DFT results

Within DD-PBE0 on HSE06 geometries, H at an interstitial site neighboring a Si-site vacancy in alpha-quartz silicon dioxide (charge +1, spin 1, about C1 symmetry, nucleus: Si with 4 O at 1.61 to 1.70 Å, 3.7 Å from the atom with the most spin) (remark: the isotropic part lacks core polarization) is found to have an isotropic ²⁹Si hyperfine coupling a of -0.13 MHz and an axial ²⁹Si hyperfine coupling b (A∥ = a + 2b) of -0.27 MHz. A substitutional Cr impurity in diamond cubic silicon [Fd3̄m] (charge -1, spin 3/2, about C3v symmetry, nucleus: Si with 4 Si at 2.33 to 2.36 Å, 4.01 Å from the atom with the most spin, mean of 3 alike) was studied in DD-PBE0 on HSE06 geometries (remark: the isotropic part lacks core polarization), where its isotropic ²⁹Si hyperfine coupling a equals -13.8 MHz and its axial ²⁹Si hyperfine coupling b (A∥ = a + 2b) equals -1.00 MHz. Zn on Si's site in 4H-SiC [P63mc] (4H polytype, charge 0, spin 1, on the hexagonal site of Si, about Cs symmetry, nucleus: Si with 4 C at 1.87 to 1.90 Å, 3.71 Å from the atom with the most spin, mean of 2 alike) was studied in HSE06 (remark: rough, as it's sensitive to the k-mesh; the isotropic part lacks core polarization), where its isotropic ²⁹Si hyperfine coupling a equals 12.4 MHz and its axial ²⁹Si hyperfine coupling b (A∥ = a + 2b) equals -1.15 MHz. Within PBEsol on HSE06 geometries, O at an interstitial site neighboring an O-on-N substitution in β-silicon nitride (charge 0, spin 1/2, on the N site with 3 Si at a mean 1.73 Å, about Cs symmetry, nucleus: Si with 1 O at 1.64 Å and 3 N at 1.71 to 1.73 Å, part of the defect, 1.64 Å from the atom with the most spin) (remark: the isotropic part lacks core polarization) is found to have an isotropic ²⁹Si hyperfine coupling a of 15.1 MHz and an axial ²⁹Si hyperfine coupling b (A∥ = a + 2b) of -0.57 MHz.